Computed values

Compound & Case & Functional & Remark & Ru 3d5/2 BE shift from the substrate signal [eV] \\
\hline
clean RuAl(110) surface & surface Ru atom (bonded to 6 Al and 4 Ru, and to O of the adsorbate; level with the adsorbate-free surface's top heavy atom; one of 2 alike) beside intact adsorbed OH, adsorbate coverage of 1.00 per nm² & PBEsol ΔSCF on r2SCAN+rVV10 geometries & its lab check passed, but had no case like this & 0.00 \\